DFT results

DD-PBE0 on HSE06 geometries predicts that interstitial Zr in diamond cubic Si in Fd-3m (charge +2, spin 1, about C3v symmetry, nucleus: Si with 4 Si at 2.32 to 2.46 Å and 1 Zr at 2.57 Å, 2.57 Å from the atom with the most spin) (remark: the isotropic part lacks core polarization) has an isotropic ²⁹Si hyperfine coupling a of 4.73 MHz and an axial ²⁹Si hyperfine coupling b (A∥ = a + 2b) of 1.07 MHz. r2SCAN on HSE06 geometries predicts that Co at the Si position in 4H-SiC (4H polytype, charge -2, spin 3/2, on the hexagonal site of Si, about C3v symmetry, nucleus: Si with 4 C at 1.83 to 1.90 Å, 3.07 Å from the atom with the most spin, mean of 3 alike) (remark: the isotropic part lacks core polarization) has an isotropic ²⁹Si hyperfine coupling a of -2.38 MHz and an axial ²⁹Si hyperfine coupling b (A∥ = a + 2b) of -0.35 MHz.